compound & system & method & remark & result \\
\hline
Cl substituting for Ti at the (131) twin boundary in C54 TiSi2 & 1.37 solute atoms per nm², axes named a < b < c & PBEsol & not checked against measurements & segregation energy from the same sort of site in bulk TiSi2 (negative if bound) at the most stable site -1.23 eV \\
clean (0001) surface of ruthenium & reaction SiH2(NEt2)2 → C8H21N2Si* + H* (by C-H scission; SiH2(NEt2)2 = bis(diethylamino)silane) at a full inhibitor layer of (dimethylamino)trimethylsilane (bound by SiMe3(NMe2) → SiC5H14N* + ½ H2; 1.9 per nm²), cell footprint 1.57 nm², gas pressure set to 10 Pa & transition-state theory on optB88-vdW//r²SCAN+rVV10 & not checked against measurements; an unconfirmed saddle; the inhibitors move aside, over an unknown barrier; with estimated vibrations & Arrhenius activation energy for reaction from the adsorbed state (250 °C) 0.69 eV; log10 of the forward rate constant from the adsorbed state (s⁻¹) at 250 °C 4.8; base-10 logarithm of the reverse rate coefficient in s⁻¹ at 250 °C 6.3; log10 of the reaction probability at 250 °C -8.5 \\
pair of neutral Cu and Br atoms in vacuum & for the lowest-energy unrestricted determinant found & scalar-relativistic r²SCAN & - & net number of unpaired electrons at 0.6 Å 0.00; net number of unpaired electrons at 0.7 Å 2; net number of unpaired electrons at 0.8 Å 0.00; net number of unpaired electrons at 0.9 Å 0.00; net number of unpaired electrons at 1 Å 0.00; net number of unpaired electrons at 1.1 Å 0.00 \\
aqueous equilibrium [TaO(OH)4(H2O)]⁻ + C4H6O6 ⇌ [Ta(C4H3O6)(OH)3]⁻ + 3 H2O & ligand, in any protonation state: L-tartrate & PBE0-D3(BJ)/SMD//B3LYP-D4 with 12 explicit outer waters & not checked against measurements, and ωB97M-V/SMD's mean absolute error on binding constants is 1.8 log units & log K at 25 °C 16.4 \\